Computed values

At the AM05 level, SrCa4CdSe6 in C2/m (remark: doubtful: it includes the strain energy of another functional's geometry) shows a formation enthalpy of -1.7 eV atom⁻¹.

According to r2SCAN+rVV10, PtNi2Si2 in P4/mbm (remark: doubtful: it includes the strain energy of another functional's geometry) has a formation enthalpy of -0.5 eV atom⁻¹.

At the AM05 level, Ti2MoAu in P4/mmm shows a formation enthalpy of -0.4 eV atom⁻¹.

At the PBEsol level, CuGeAsSe in R3m shows a formation enthalpy of -0.1 eV atom⁻¹.

According to PBEsol, Ta4AlGa3B4 in Cm (remark: doubtful: it relaxed to a cell whose proportions differ from the given one's by over 8%) has a formation enthalpy of -0.5 eV atom⁻¹.

According to WC, LiIrSe2 in P-3m1 (remark: doubtful: it includes the strain energy of another functional's geometry) has a formation enthalpy of -0.6 eV atom⁻¹.

According to HSE06, RuCuZn2 in Fm-3m has a formation enthalpy of -0.1 eV atom⁻¹.

According to SevenNet-0 (machine-learned potential), NiAs-type VS has a formation enthalpy of -0.9 eV atom⁻¹. Experimentally, VS (P63/mmc) has a formation enthalpy of -188 kJ/mol (B8, 298 K).

At the SOGGA level, MgPtIn in F-43m shows a formation enthalpy of -0.5 eV atom⁻¹.

According to MS0, CdIn2SeTe3 in P1 has a formation enthalpy of -0.4 eV atom⁻¹.

According to PET-OMat-S (machine-learned potential), LaAuTe2 in Pnnm has a formation enthalpy of -1.0 eV atom⁻¹.

At the OFR2 level, RhCu4Al5 in P4/m shows a formation enthalpy of -0.4 eV atom⁻¹.